Simulation summary

formula, symmetry, case, functional, remark, density of states within about 0.2 eV of the Fermi level [states/eV per atom]
orthorhombic Ti₃W(001), "Cmcm, orthorhombic", d_slab = 6.6 Å, r²SCAN, -, 1.498
tetragonal ZrBi(001), "P4/nmm, tetragonal", d_slab = 18.8 Å, r²SCAN, -, 0.552
trigonal GaAlAs₂(112̄0), "P3̄m1, trigonal", d_slab = 7.5 Å, LDA, -, 0.306
orthorhombic Y₂GaSi₂(100), "Immm, orthorhombic", d_slab = 8.0 Å, GGA-PBEsol, -, 0.622
orthorhombic Zr₂TaGe₆(001), "C222, orthorhombic", d_slab = 6.9 Å, GGA-PBEsol, -, 0.747
CoNiAs, F-43m, "(110) surface, 7.6 Å film", r²SCAN+rVV10, -, 0.841
rhombohedral CaRuGa₂(112̄0), "R3̄m, rhombohedral", d_slab = 10.5 Å, HSE, -, 0.363
tetragonal MgSc₅Pt₄, "P4/mmm, tetragonal", -, r²SCAN, doubtful, 0.617